Formula; Symmetry; Case; measured; Functional; Result
magnesium ultraphosphate; P-1; -; -; r²SCAN+rVV10; "shear modulus of elasticity 30 GPa; Young's modulus E 69 GPa"
CoSc9Ga2Ta3Nb9O48; P1; -; -; r2SCAN; formation energy per atom -3.15 eV per atom
TiHfGa4Ba8Te2O24; C2/m; -; -; r2SCAN; atomic volume 13.3 Å³/atom
CrZn3N4; Pmn2_1; -; -; HSE06; calculated VBM–CBM gap 2.12 eV
lead sesquioxide; R-3; -; Pb2O3 (monoclinic, P21/c): density 10.05 g/cm³; r²SCANh; "calculated smallest direct gap 3.28 eV; bandgap calculated with spin–orbit coupling (SOC) 2.82 eV; density 8.50 g/cm3; E_hull (compound itself excluded from the hull) 31 meV/atom"
ZrSi3S8; P2_1/c; S-site F; -; the study of a defect in HSE06 (with r²SCAN+rVV10's lattice and size correction); "deepest defect level from the nearest band edge (HSE06) 0.19 eV; ionisation energy of the F donor (E_CBM − ED) from HSE06 0.19 eV"
MgCaSeS; R3m; -; -; r²SCAN+rVV10; "density 3.39 g/cm3; E_hull (compound itself excluded from the hull) 53 meV/atom; cohesive energy 4.42 eV per atom"
lithium antimonate; Pnna; -; -; r²SCAN+rVV10; "density 5.48 g/cm3; E_hull (compound itself excluded from the hull) -48 meV/atom; cohesive energy 4.50 eV per atom"
BiLiSe2; P-3m1; -; -; r²SCAN+rVV10; atomic volume 24.1 Å³/atom
antifluorite rubidium telluride; Fm-3m; -; Rb2Te (phase not stated): band gap 3.3 eV; r²SCAN+rVV10; calculated VBM–CBM gap 2.20 eV
RhSeCl; R3m; -; -; r²SCAN+rVV10; formation energy per atom -0.76 eV per atom
Al2CaC2; P-3m1; -; -; HSEsol; "calculated smallest direct gap 2.80 eV; density 3.09 g/cm3; E_hull (compound itself excluded from the hull) -95 meV/atom"